{"formula": "BaPtF4", "sg": "I4/mcm, No. 140", "case": "element: F", "xc": "r²SCAN-L", "mean shielding of ¹⁹F [ppm]": 533, "spread of ¹⁹F's shielding between its sites [ppm]": 0}
{"formula": "BaPdF4", "sg": "I4/mcm", "xc": "r²SCAN-L", "mean shielding of ¹⁹F [ppm]": 542, "spread of ¹⁹F's shielding between its sites [ppm]": 0}